Calculations on 3R-RhCuO2 with GGA-PBE yield a direction-averaged hole mass mh (harmonic mean) of 2.101 m_0. With GGA-PBE, we obtain for rock-salt CaTe in Fm-3m, no. 225 (at 0.5 gigapascals) a direction-averaged hole mass mh (harmonic mean) of 0.324 m_0. Calculations on Li2TaNbSe6 in R3 with GGA-PBE yield a direction-averaged hole mass mh (harmonic mean) of 0.488 m_0. Calculations on tetragonal BVO4 in I-4, no. 82 (+0.8% [110] uniaxial strain) with vdW-DF (remark: doubtful) yield a direction-averaged hole mass mh (harmonic mean) of 2.736 m_0. Calculations on trigonal ordered Ga0.625Al0.375Se in P3m1, no. 156 (ε_biax = +2% in the (0001) plane, all other strains zero) with PBE+D3(BJ) yield a direction-averaged hole mass mh (harmonic mean) of 0.278 m_0, a strain energy of 6.887 meV/atom and a direction-averaged in-plane stress σip (positive for tension) of 2.159 GPa. Calculations on HgTiCO in P3m1 with optB88-vdW yield a direction-averaged hole mass mh (harmonic mean) of 1.650 m_0. With r²SCAN, we obtain for monoclinic Al2GaInSe6 in Cm, no. 8 ((001) biaxial strain, ε = +2.4%) (remark: doubtful) a direction-averaged hole mass mh (harmonic mean) of 0.796 m_0. With rev-vdW-DF2, we obtain for HfSnS4 in P-3m1 (+0.8% uniaxial strain along [11-20]) a direction-averaged hole mass mh (harmonic mean) of 0.779 m_0, a strain energy of 0.498 meV/atom and a σ (uniaxial, tension positive) of 0.963 GPa. With r²SCAN, we obtain for Sn2GeSiO8 in P2 (remark: doubtful) a direction-averaged hole mass mh (harmonic mean) of 2.185 m_0. Calculations on hexagonal BiTeCl in P63mc, no. 186 (+0.75% [0001] uniaxial strain) with rVV10 yield a direction-averaged hole mass mh (harmonic mean) of 0.667 m_0, a strain energy of 0.119 meV/atom and a σ (uniaxial, tension positive) of 0.154 GPa. With r²SCAN, we obtain for tetragonal RbTlH2 in P4/mmm, no. 123 a direction-averaged hole mass mh (harmonic mean) of 0.436 m_0, a GH of 10.10 GPa, a Young's modulus E in the Hill approximation of 26.17 GPa, an elastic constant C11 of 55.38 GPa and an elastic constant C12 of 4.98 GPa. With GLLB-SC, we obtain for rhombohedral TiSiC2 in R3m, no. 160 (ε = +1.6% along [11-20], all other strain components zero) (remark: doubtful) a direction-averaged hole mass mh (harmonic mean) of 1.505 m_0. As measured, AlCuS2 (I-42d) has a hole mass of 1.1 m_e (single crystal, heavy holes, topmost valence band V1, from exciton translation mass 1.0-1.3, exciton reflectivity analysis). With PBE+D3(BJ), we obtain for chalcopyrite AlCuS2 in I-42d, no. 122 a direction-averaged hole mass mh (harmonic mean) of 0.715 m_0. Calculations on cubic TaBiBa2O6 in Fm-3m, no. 225 (cell parameters taken from Pb2BiTaO6) with r²SCAN yield a direction-averaged hole mass mh (harmonic mean) of 0.347 m_0. Calculations on triclinic HfIn8SiO16 in P-1, no. 2 (at 6 gigapascals) with GGA-PBEsol (remark: doubtful) yield a direction-averaged hole mass mh (harmonic mean) of 3.937 m_0. With r²SCAN, we obtain for trigonal GeBi2Sb2Te7 in P-3m1, no. 164 a direction-averaged hole mass mh (harmonic mean) of 0.048 m_0. Calculations on trigonal Ga3InSe3S in P3m1, no. 156 ((0001) biaxial strain, ε = +2%) with PBE+D3(BJ) yield a direction-averaged hole mass mh (harmonic mean) of 0.167 m_0, a strain energy of 6.029 meV/atom and a direction-averaged in-plane stress σip (positive for tension) of 1.879 GPa. With MS2, we obtain for monoclinic NbTaO5 in P2/m, no. 10 a direction-averaged hole mass mh (harmonic mean) of 1.800 m_0. With r²SCAN, we obtain for trigonal ordered Sn0.5Si0.5O2 in P321, no. 150 a direction-averaged hole mass mh (harmonic mean) of 1.544 m_0. With r²SCAN, we obtain for tetragonal WSnO5 in I4mm, no. 107 (remark: doubtful) a direction-averaged hole mass mh (harmonic mean) of 1.500 m_0. Calculations on tetragonal ordered Ge0.2Si0.8C in I-4m2, no. 119 (ε = +2.4% along [110], all other strain components zero) with r2SCAN+D3(BJ) (remark: doubtful) yield a direction-averaged hole mass mh (harmonic mean) of 0.445 m_0. With revPBE, we obtain for tetragonal SnZr2Sr3O9 in P4/mmm, no. 123 (at 4 gigapascals) a direction-averaged hole mass mh (harmonic mean) of 1.317 m_0. With r²SCAN, we obtain for Pb6Zn2S3Se5 in Pm a direction-averaged hole mass mh (harmonic mean) of 0.778 m_0. Experimentally, unstrained ZnTe (F-43m) has a hole mass of 0.6 m_e (300 K). With LDA, we obtain for ZnTe (ε_biax = +3.6% in the (001) plane, all other strains zero) a direction-averaged hole mass mh (harmonic mean) of 0.155 m_0, a strain energy of 24.34 meV/atom and a direction-averaged in-plane stress σip (positive for tension) of 3.774 GPa.